Calculated properties

clean α-Al$_{2}$O$_{3}$(0001) slab, surface Al atom (bonded to 3 O, and to I of the adsorbate; 0.4 Å above the adsorbate-free surface's top heavy atom; one of 3 alike) beside reacted HfI4 (split into HfI3 (on Al and O) and I (on Al)), coverage 0.73 per nm² / PBEsol ΔSCF on r²SCAN+rVV10 geometries (remark: its lab check passed, but had no case like this; its calibration, in a metal, may not carry over; other products may be lower) / core-level Al 2p3/2 binding energy (from the vacuum level of the adsorbate-free surface, calibrated to one measured line) 78.89 eV
pristine NiAl(110), surface Al atom (bonded to 6 Ni and Al, and to 2 F of the adsorbate; 0.3 Å above the adsorbate-free surface's top heavy atom) beside reacted SF4 (split into S (on Al and Ni), 2 × F (on Al and Ni) and 2 × F (on Al)), coverage 1.08 per nm² / RPBE ΔSCF on r²SCAN+rVV10 geometries (remark: its lab check passed, but had no case like this; its calibration, in a metal, may not carry over; other products may be lower) / core-level Al 2p3/2 binding energy (from the Fermi level, calibrated to one measured line) 73.41 eV
pristine RuAl(110), surface Al atom (bonded to 6 Ru and Al, and to N of the adsorbate; level with the adsorbate-free surface's top heavy atom) beside reacted NF3 (split into N (on Al and Ru) and 3 × F (on Al and Ru)), coverage 1.00 per nm² / PBEsol ΔSCF on r²SCAN+rVV10 geometries (remark: its lab check passed, but had no case like this; its calibration, in a metal, may not carry over; other products may be lower) / core-level Al 2p3/2 binding energy (from the Fermi level, calibrated to one measured line) 72.28 eV
bare AlN(10-10), surface Al atom (bonded to 3 N, and to F of the adsorbate; 0.1 Å above the adsorbate-free surface's top heavy atom; Al-N 1.84 to 1.92 Å, Al-adsorbate F 1.68 Å) beside reacted SF6 (split into F3S (on N) and 3 × F (on Al)), coverage 1.08 per nm² / HSE06 ΔSCF on r²SCAN+rVV10 geometries (remark: its lab check passed, but had no case like this; its calibration, in a metal, may not carry over; other products may be lower) / core-level Al 2p3/2 binding energy (from the vacuum level of the adsorbate-free surface, calibrated to one measured line) 77.41 eV